Calculated properties

With r2SCAN meta-GGA, we obtain for a single Al atom inserted into an amorphous SiN:H network with 20 at.% H (in the +3 charge state, mean over the most stable site of each cell) (remark: this method missed its lab check; the glass is a bond-switching model; the guest binds to a flaw of the glass in some cells) a first-neighbour distance of the Al atom of 1.81 angstrom.

With r2SCAN meta-GGA, we obtain for an interstitial Al atom in a-SiOₓ (x = 1.5) (in the +2 charge state, mean over the most stable site of each cell) (remark: this method missed its lab check; the glass is a bond-switching model; charge or spin leaves the guest in some cells) a first-neighbour distance of the Al atom of 1.68 angstrom.

With r2SCAN meta-GGA, we obtain for interstitial Al at the Si core of the basal 90° Shockley partial in SiC [P63mc] (4H polytype, Burgers vector 1/3⟨1-100⟩, line along ⟨11-20⟩, glide plane (0001), core structure: glide set, with the double-period reconstruction, one defect per 12.3 Å of line) a d_min(Al–X) in bulk, X = any neighboring atom, charge state +3 of 1.89 angstrom and a q_Löwdin(Al), bulk, defect charge +3 of 0.89 e.